Simulation summary

Calculations on Cs2BaAu3Sn2 (R-3m, #166) (treated as non-magnetic) with PBE yield a volume of 38.8 Å3/atom. Calculations on ThNiAs2 (P4/nmm, #129) with r2SCAN yield a volume of 19.5 Å3/atom.